Simulation summary

Q: What does HSE06-D3(BJ)//r2SCAN+rVV10 give for tricarbonyl(trimethylenemethane)ruthenium adsorbed on a full inhibitor layer of trimethoxy(propyl)silane (bound by Si(nPr)(OMe)3 + H* → SiC5H13O2* + CH4O; 1.6 per nm²) on amorphous Ta2O5 with 4.7 OH per nm² (1.27 nm² cell) (remark: not checked against measurements; one patch of a glass that a learned potential made; the slab has a lower form)?
A: The molecular adsorption energy (negative if bound) is -0.74 eV.

Task: estimate the r²SCAN result for Sn at the coincidence interface of Cu(111) with C-terminated 3C-SiC(-1-1-1) (substituting on the most compressed Cu site, one solute atom per 0.72 nm², matched at 13:9 surface cells, rotated by 13.9°, SiC strained by -1.4% and -1.4%) (remark: not checked against measurements; an idealized interface, with no sites tried inside the SiC).
Answer: segregation energy from a substitutional site in bulk Cu (negative if bound) -0.30 eV